Computed values

vanadium sulfide (V₅S₄) [I4/m], (101) surface, film 11.8 angstroms in thickness / HISS / electron work function: 3.78 eV
intermetallic Nb₅Al₃ [I4/mcm] / r2SCAN+D3(BJ)-ATM / D(E) averaged from about 0.4 eV below to about 0.4 eV above E_F: 0.676 states/eV per atom